* KAu₃O₂ (space group #164): DFT (PBE) lowest optical phonon frequency at Γ (imaginary shown as negative) 10.60 cm^-1, mean electronic dielectric constant ε∞ 4.603, directionally averaged long-wavelength refractive index 2.145
* ordered RbTa₀.₅Nb₀.₅O₃ (space group #123): r2SCAN meta-GGA lowest optical phonon frequency at Γ (imaginary shown as negative) -256.6 cm^-1
* MoNiCu (space group P3m1): EAM (force field) lowest optical phonon frequency at Γ (imaginary shown as negative) 65.98 cm^-1
* ordered Ta₀.₅Nb₀.₅P (space group #44), (001)-plane biaxial strain: +1.6%: SevenNet-l3i5 (machine-learned potential) lowest optical phonon frequency at Γ (imaginary shown as negative) 126.9 cm^-1
* ordered MgS₀.₇₅Te₀.₂₅ (space group #156): PBEsol+D3 lowest optical phonon frequency at Γ (imaginary shown as negative) 41.24 cm^-1
* ordered W₀.₅Mo₀.₅SeTe (space group #187): optB88-vdW lowest optical phonon frequency at Γ (imaginary shown as negative) 20.14 cm^-1
* Ge2P2Te, sheet: DFT-LDA lowest optical phonon frequency at Γ (imaginary shown as negative) 11.97 cm^-1
* LuScTa₂O₈ (space group #3): SevenNet-0 (machine-learned potential) lowest optical phonon frequency at Γ (imaginary shown as negative) 91.90 cm^-1
* LiPdGa₂ (space group #225): r2SCAN meta-GGA lowest optical phonon frequency at Γ (imaginary shown as negative) 143.3 cm^-1
* Mg2SnSiO6 (space group R3): SevenNet-0 (machine-learned potential) lowest optical phonon frequency at Γ (imaginary shown as negative) 184.3 cm^-1
* LaRuSi (space group #129), (001)-plane biaxial strain: -1.5%: DFT (PBEsol) lowest optical phonon frequency at Γ (imaginary shown as negative) 99.74 cm^-1
* PbGe₃Se₃Te (space group #123): MACE-MPA-0 (machine-learned potential) lowest optical phonon frequency at Γ (imaginary shown as negative) -120.1 cm^-1
* KO₃Br (space group #160), +0.8% axial strain in the [11̄00] direction: DFT (PBE) lowest optical phonon frequency at Γ (imaginary shown as negative) 68.30 cm^-1, mean electronic dielectric constant ε∞ 2.716, directionally averaged long-wavelength refractive index 1.648 [expt.: unstrained KO3Br (rhombohedral, R3m): refractive index = 1.68 (single crystal, at 589 nm, in the basal plane)]
* lithium bromide (space group #139): DFT-LDA lowest optical phonon frequency at Γ (imaginary shown as negative) 65.47 cm^-1
* ordered Ge₀.₂₅Si₀.₇₅ (space group #156), (101̄0)-plane biaxial strain: +2%: PET-OMat-S (machine-learned potential) lowest optical phonon frequency at Γ (imaginary shown as negative) 94.93 cm^-1
* MgGeN2 (space group P3m1), +3% uniaxial strain along [0001]: DFT (PBEsol) lowest optical phonon frequency at Γ (imaginary shown as negative) 152.5 cm^-1
* ordered Si₀.₅Ge₂.₅N₄ (space group #6), +1.5% axial strain in the [001] direction: DFT (PBEsol) lowest optical phonon frequency at Γ (imaginary shown as negative) 110.3 cm^-1
* L12 trinickel silicide: DFT (PBEsol) lowest optical phonon frequency at Γ (imaginary shown as negative) 208.7 cm^-1
* calcite-type vanadium(III) borate (space group #167): CHGNet 0.3.0 (machine-learned potential) lowest optical phonon frequency at Γ (imaginary shown as negative) 131.2 cm^-1
* ZrSiC₂ (space group #160), (0001)-plane biaxial strain: +3%: DFT (PBE) lowest optical phonon frequency at Γ (imaginary shown as negative) 147.9 cm^-1
* W₃ZrGeSi₇ (space group #107): PET-OMAD-S (machine-learned potential) lowest optical phonon frequency at Γ (imaginary shown as negative) 126.7 cm^-1
* B20 CoGe (space group P213), at 2 GPa: r2SCAN meta-GGA lowest optical phonon frequency at Γ (imaginary shown as negative) 147.0 cm^-1
* scandium orthotantalate (space group #115): SevenNet-l3i5 (machine-learned potential) lowest optical phonon frequency at Γ (imaginary shown as negative) -147.0 cm^-1
* Cr₂MnP₃ (space group #164): SevenNet-0 (machine-learned potential) (remark: doubtful: it relaxed to a cell whose proportions differ from the given one's by over 8%) lowest optical phonon frequency at Γ (imaginary shown as negative) 82.05 cm^-1
* CrHf4NbN6 (space group P-3m1): PET-OMat-S (machine-learned potential) lowest optical phonon frequency at Γ (imaginary shown as negative) 69.19 cm^-1
* SnCdSTe (space group R3m), on the lattice of PbCdSTe: PET-OMat-S (machine-learned potential) lowest optical phonon frequency at Γ (imaginary shown as negative) 50.30 cm^-1
* Li2TaNbO6 (space group R3): MACE-MPA-0 (machine-learned potential) lowest optical phonon frequency at Γ (imaginary shown as negative) 134.2 cm^-1
* B6P (space group R-3m), at 1.5 GPa: AM05 lowest optical phonon frequency at Γ (imaginary shown as negative) 324.6 cm^-1
* ordered In₀.₂₅Ga₀.₅Al₀.₂₅Sb (space group #25), P = 4 GPa: PET-OMat-S (machine-learned potential) lowest optical phonon frequency at Γ (imaginary shown as negative) 31.49 cm^-1
* YSc2Al2N5 (space group Imm2): DFT-LDA lowest optical phonon frequency at Γ (imaginary shown as negative) -182.7 cm^-1
* TiCo6Ge3Si3 (space group P3m1): MACE-MPA-0 (machine-learned potential) lowest optical phonon frequency at Γ (imaginary shown as negative) -69.32 cm^-1
* Nb5C2N3 (space group R-3m): SevenNet-l3i5 (machine-learned potential) lowest optical phonon frequency at Γ (imaginary shown as negative) 78.90 cm^-1